Computed values

Bi<sub>2</sub>SSeCl<sub>2</sub> (P3m1), point defect Sb<sub>Bi</sub> (next to 3 Cl and 3 Se), 1 out of 8 by HSE06+D3 => lattice parameter along the a axis 4.051 Å, unit-cell edge length c 12.47 Å, mean distance between the dopant and its 6 nearest neighbours 2.859 Å, ΔV<sub>atom</sub>/V<sub>atom</sub> -0.437 %